DFT results

[PBEsol] Ni/Pd(111) (single adatom): adatom–Pd bond length (shortest) at the lowest-barrier diffusion transition state = 2.32 Å, perpendicular height at the transition state for the most favourable hop, referenced to the clean surface's highest atom = 1.71 Å, Bader partial charge at the lowest-barrier hop's transition state = 0.28 e, magnitude of the adatom's Hirshfeld spin moment at the transition state of the lowest-barrier hop = 1.07 Bohr magnetons